Ni2AuGa (Pmma) / DFT-PBEsol / lowest zone-center optical phonon frequency (negative if imaginary) 71.60 cm-1
AlFeCrW (No. 216) / DFT-r2SCAN / lowest zone-center optical phonon frequency (negative if imaginary) 173.0 cm-1
CdAgNaSe2 (No. 156) / PET-MAD-S 1.6 (machine-learned potential) / lowest zone-center optical phonon frequency (negative if imaginary) 41.31 cm-1
ordered Mg2In2.5Ga0.5 (No. 123) / DFT-PBEsol / lowest zone-center optical phonon frequency (negative if imaginary) 23.42 cm-1